Within r²SCAN-D4//PBE0-D3(BJ), the gas-phase reaction AsH2(tBu) + H2O → AsH2(OH) + isobutane (remark: not checked against measurements; the barrier from the reactants' complex may be much higher) is found to have a single-step enthalpy of the transition state relative to separated reactants at 298 K of 238.9 kJ mol⁻¹.